Computed values

HSE06 on r2SCAN geometries gives an O atom (bonded to 4 In; 3.00 Å from the defect) at an O vacancy (charge +2; the missing O was bonded to 4 In; nearest metals In at 2.2 Å, In at 2.4 Å, In at 2.5 Å, In at 2.8 Å and Zn at 3.3 Å) in amorphous phase of In-Ga-Zn-O with 3:1:1 cation stoichiometry (remark: such values missed their lab check; a learned potential made the glass; includes a lasting rearrangement of the glass; the sign means little, as η is near 1) a ¹⁷O C_Q of -2.68 MHz.

harmonic transition-state theory on optB88-vdW//rev-vdW-DF2 predicts that the reaction Ru(acac)2(CO)2* + O* → Ru(acac)(CO)2* + CH3C(O)2CHC(CH3)O* on Ru(10-11) (acac: acetylacetonate) (remark: the same calculation in rev-vdW-DF2 missed its lab check on barriers; the saddle is only one stage's, and another may be higher; the barrier may be far too high, as the path may not begin at the reactant's lowest pose; DFT didn't follow the whole path) has a lg(kf/s⁻¹) at 200 °C, site-normalised, unit coverages of -7.3, a lg(kf/s⁻¹) at 300 °C, site-normalised, unit coverages of -3.8, a lg(kf/s⁻¹) at 400 °C, site-normalised, unit coverages of -1.4 and a log10 of the reverse rate coefficient in s⁻¹ per surface site at 300 °C, for unit coverages of the reacting species of -5.9.